Computed values

Calculations on a surface Al atom (bonded to 3 N, and to Br of the adsorbate; 1.7 Å below the adsorbate-free surface's top heavy atom) beside reacted HBr (split into Br (on Al) and H (on F)) on AlN(0001) with 75% F coverage relative to the top-layer Al sites (coverage 1.00 per nm²) with r2SCAN ΔSCF on r2SCAN+rVV10 geometries (remark: its lab check passed, but had no case like this; the slab has an unscreened polarization field; other products may be lower) yield a final-state contribution to the Al 2p3/2 core-level shift relative to the substrate peak of 0.06 eV.